DFT results

## hexagonal GaZnAg6 [P-6m2, No. 187]
PBEsol results
volume: 16.1 Å³/atom

## rhombohedral Ag5Co2Ru3 [R-3m, No. 166]
PBEsol results
volume: 14.7 Å³/atom